Computed values

Si (Fd-3m, no. 227), lead replacing silicon at the Shockley partial of 90° character, Burgers vector 1/6⟨112⟩, line along ⟨110⟩, glide plane (111), core structure: glide set, with the double-period reconstruction, one defect per 15.4 Å of line
functional: HSE06 on r2SCAN geometries
remark: not checked against measurements
thermodynamically stable defect charge state at the core, midgap Fermi level: 0.00 e
thermodynamically stable defect charge state in bulk, midgap Fermi level: 0.00 e

HCOOH* dissociation to COOH* + H* on O/Ru(0001) with 11.8 O atoms/nm², simulation cell of 1.02 nm² in the surface plane
functional: rev-vdW-DF2
remark: this method missed its lab check on clean surfaces' barriers
forward barrier E_a,fwd, referenced to the adsorbed reactant: 1.14 eV
E_a,rev (from separately adsorbed products): 0.80 eV
TS energy vs. gas-phase reactant: 0.52 eV
transition-state destabilization relative to the clean surface, both energies referenced to the gas (positive = less stable): 1.13 eV

h-BN (P6_3/mmc, no. 194), point defect As_{B}
functional: r2SCAN+rVV10 with HSE06 band edges
remark: such peaks were too low in GaN
peak emission energy E_em for electron capture at charge +1 (if radiative): 3.93 eV

gas-phase reaction SiCl2(NMe2)2 → SiCl2(NMe2) + NMe2
functional: PBE0-D3(BJ)
r(Si-N), leaving ligand, reactant geometry: 1.693 Å
Σ(Wiberg-Mayer bond orders) to the leaving ligand: 0.88
relaxed force constant of the cleaved bond, before cleavage: 456 N/m
Σq_Bader over the atoms of the leaving ligand, reactant state: -0.75 e
electronic dissociation energy to unrelaxed fragments: 411 kJ/mol

gas-phase reaction VOCl3 + HF → VOFCl2 + HCl
functional: transition-state theory on ωB97M(2)//PBE0-D3(BJ)
remark: not checked against measurements; the barrier from the reactants' complex may be much higher
base-10 logarithm of the per-molecule reaction rate in s⁻¹ at 200 °C and p(co-reactant) = 100 Pa: -2.2
base-10 logarithm of the per-molecule reaction rate in s⁻¹ at 300 °C and p(co-reactant) = 100 Pa: -1.2
base-10 logarithm of the per-molecule reaction rate in s⁻¹ at 400 °C and p(co-reactant) = 100 Pa: -0.6

(0001)-cut slab of B4 (wurtzite, P63mc) GaN with 10 cationic layers and vacuum on both sides, 2×2 cell, adsorbates: OH⁻ (positive face) and H⁺ (negative face), coverage 3 per 35 Å² on each face
functional: PBEsol on r2SCAN+rVV10 geometries
remark: not checked against measurements; sensitive to the arrangement of H
vacuum level of the positively polarized surface relative to the negatively polarized surface: 3.00 eV

reaction Ni(CH2CHCH2)(Cp)* → Ni(Cp)* + CH2CHCH2* on δ-Ni2Si(100)
functional: non-spin-polarized r2SCAN+rVV10//rev-vdW-DF2
remark: the same calculation in rev-vdW-DF2 missed its lab check; these minima needn't be the lowest
intrinsic forward barrier from the minimum immediately before the transition state: 0.217 eV
reverse reaction barrier, E_b,rev, from the minimum reached by downhill relaxation from the TS to the product side: 0.541 eV

slab model of the antipolar orthorhombic Pbca Hf0.5Zr0.5O2 (100) surface (free-standing, 8 cation layers), indices defined for lattice constants 10.0, 5.2, 5.1 Å, hafnium and zirconium occupying alternate planes, nothing adsorbed
functional: r2SCAN+rVV10
remark: not checked against measurements
γ_surf (mean of both faces): 2.2 J/m^2
E_rel (reference: bulk monoclinic P21/c): 483.7 meV per cation
parent-crystal ΔE vs. bulk monoclinic (P21/c): 21.6 meV per cation
abs. face-to-face vacuum-level offset: 0.00 eV

Pd5B2 (C2/c, no. 15), r2SCAN-optimized geometry with lattice parameters b < c < a
functional: PBEsol + Boltzmann transport with a constant mean free path
remark: not checked against measurements
Δρ_⊥/ρ_0 (orbital, averaged over three axes, Bλ = 100 T·nm): 2.7 %
Δρ_⊥/ρ_0 (orbital, averaged over three axes, Bλ = 1000 T·nm): 59 %
orbital magnetoresistance with field parallel to current (average of three axes, B times mean free path = 100 T nm): 1.4 %
orbital magnetoresistance with field parallel to current (average of three axes, B times mean free path = 1000 T nm): 26 %

vacancy-compensated Al-doped Pca2₁ Hf0.5Zr0.5O2, Al on 6.25% of cation sites and vacancies on 1.56% of O sites, lattice-matched to the polar phase's (001) plane under -2% biaxial strain, own minimum-energy orientation, cation disorder from a single Hf15Zr15Al2O63 SQS
functional: HSE06 on r2SCAN+rVV10 geometries
remark: not checked against measurements
film energy relative to the polar orthorhombic phase (Pca2_1) film: -23.4 meV per formula unit

the reaction cyclo[C(CHCH2)CCHCHCH]* → cyclo[C(CH)CCHCHCH]* + CH2* on Si-terminated IrSi(011) (axes b < a < c)
functional: rev-vdW-DF2
remark: this method missed its lab check
forward barrier E_a,fwd, referenced to the adsorbed reactant: 1.42 eV

BaPtSi3 (I4mm, no. 107), r²SCAN geometry
functional: LAK + Boltzmann transport with a constant mean free path
remark: the same calculation in r2SCAN missed its lab check
apparent carrier concentration from the magnitude of the mean Hall coefficient at 295 K: 3.70 ×10²² cm⁻³
Hall mobility per nm of mean free path at 295 K: 1.01 cm²/(V s)

TiN(001)/a-HfO2/TiN(001) (+5.2 O/nm²), model's 2 O atoms bonded to three Hf and one Ti in the amorphous HfO2 in a stack
functional: PBEsol on r2SCAN geometries
remark: atoms' shifts narrowly missed their lab check; one small model of the interface; the stack has a lower, rebuilt form; the shift's zero is unsure by a few tenths of an eV
average initial-state contribution to the O 1s binding-energy shift, measured from the mean line 3 to 5.5 Å into the amorphous HfO2 from the metal: 0.59 eV
lowest O 1s binding energy shift without final-state screening, with zero at the mean line in amorphous HfO2 at a distance of 3 to 5.5 Å from the metal: 0.55 eV
maximum initial-state O 1s core-level shift relative to the mean line in amorphous HfO2 3 to 5.5 Å from the metal: 0.63 eV

Σ19 [1-10](331) symmetric tilt boundary in face-centred cubic Ag
functional: RPBE
remark: the same calculation in r2SCAN missed its lab check
grain-boundary energy, γ_GB: 0.389 J/m^2

dissociation of Ta(cyclo[CCHCHCHCH])* into Ta* and cyclo[CCHCHCHCH]* on the Al-terminated Al3Ta(110) surface
functional: RPBE//rev-vdW-DF2
remark: this method puts whole depositions too far uphill
reaction energy relative to isolated adsorbed species, without coadsorbate interactions: 2.10 eV

cleavage of the AsF2–Cl bond in gas-phase AsF2Cl
functional: B2GP-PLYP-D3(BJ)//ωB97X-D3(BJ)
remark: not checked against measurements
BDE at 0 K: 3.41 eV

a-In–Ga–Zn–O with cation ratio In:Ga:Zn = 1:1:4, O atom (neighbours Ga at 1.83 Å (which has 3 O), Zn at 1.94 Å (4 O), Zn at 1.99 Å (4 O), In at 2.53 Å (5 O); 2.96 Å from the defect) at an O vacancy (charge +1; the missing O was bonded to 1 Ga and 2 Zn; nearest metals Ga at 1.7 Å, Zn at 1.9 Å, Zn at 2.8 Å, Ga at 3.3 Å and Zn at 3.4 Å)
functional: HSE06 on r2SCAN geometries
remark: not checked against measurements; a learned potential made the glass; this form is never the stable one in HSE06
¹⁷O isotropic hyperfine coupling constant: -27.5 MHz
¹⁷O hyperfine coupling A_xx (smallest-magnitude principal value): -15.1 MHz
¹⁷O hyperfine coupling A_yy (intermediate-magnitude principal value): -15.5 MHz
¹⁷O hyperfine tensor eigenvalue of greatest magnitude: -51.9 MHz

Te-alloyed polar Pca2₁ ZrO2 with Te on 6.25% of cation sites, mechanically free, single Zr30Te2O64 SQS, monodomain, long axis as 1, polarization as 3, sign of P taken from the fluorite reference
functional: r²SCAN
remark: not checked against measurements
33 component of the piezoelectric stress tensor e: -1.02 C m⁻²
31 component of the piezoelectric stress tensor e: -1.83 C m⁻²
32 component of the piezoelectric stress tensor e: -1.48 C m⁻²
15 component of the piezoelectric stress tensor e: -0.31 C m⁻²
24 component of the piezoelectric stress tensor e: 0.73 C m⁻²

ScSi(010) slab with one Al atom substituted at the Si site 0.4 Å below its Sc-terminated surface, axes c < a < b
functional: BEEF-vdW on rescaled rev-vdW-DF2 geometries
remark: the same calculation in rev-vdW-DF2 missed its lab check on pure metals; run without spin, though it may be magnetic
substitutional energy of Al at the Si site (μ_Al and μ_Si from the pure solids): 0.64 eV

additional tungsten atom in the amorphous Ru37Ta37N26 matrix, relaxation started from the biggest holes in the network, averaged over sites
functional: r²SCAN
remark: this method missed its lab check; a learned potential made the glass; single hops understate the barrier to diffusion
minimum single-hop barrier: 1.68 eV
transition-state solution energy for the easiest hop, relative to bulk tungsten: 3.09 eV

CH3I on the (111) surface of molybdenum
functional: optB88-vdW//rev-vdW-DF2
remark: the same calculation in rev-vdW-DF2 missed its lab check on binding energies
G_ads (harmonic), 10 Pa, 200 °C: -0.04 eV
G_ads (harmonic), 10 Pa, 300 °C: 0.18 eV
G_ads (harmonic), 10 Pa, 400 °C: 0.39 eV

[Pb(C2H4O7P2)(H2O)]²⁻ anion in water, distorted pyramidal, with the ion at the apex, singlet, ligand bound by 3 phosphoryl O, protonated at alcohol O; ligand, in any protonation state: 1-hydroxyethane-1,1-diphosphonate
functional: ωB97M-V/SMD//B3LYP-D4 with no outer waters
lowest Wiberg bond order from Pb to the ligand's phosphoryl O: 0.25
highest Wiberg bond order from Pb to the ligand's phosphoryl O: 0.41
Wiberg bond index for Pb–O(aqua): 0.21

an interstitial O2 molecule in amorphous In-Zn oxide (In:Zn = 1:3), at a site beside a void where it rests at charge 0 as a triplet O2 molecule, with O bonded to no metal, and O bonded to Zn at 2.27 Å
functional: DD-PBE0
remark: a learned potential made the glass; not checked against measurements, and a related check on crystals missed; one site in one model; includes a lasting rearrangement of the glass
effective two-electron correlation energy (U_eff): 0.75 eV

low-k organosilicate glass (SiCOH) with a 2:3 CH3:Si ratio (Si27C18O45H54 supercell), one HF molecule
functional: transition-state theory on r2SCAN on r2SCAN+rVV10 geometries
remark: not checked against measurements; the glass is a bond-switching model; may hold only below about 10^3 Pa; uncertain by an order of magnitude or more; a real film may be far more permeable; in some cells what the saddle joins is unconfirmed, or a lower path may be missing, or the top is approximate, as no saddle converged, or the gas only turns or shifts at the saddle, or one of the path's saddles is unconfirmed, so the barrier may be too low
median log10 gas permeability over 5 cells (mol·m⁻¹·s⁻¹·Pa⁻¹, dilute limit, 25 °C): -12.0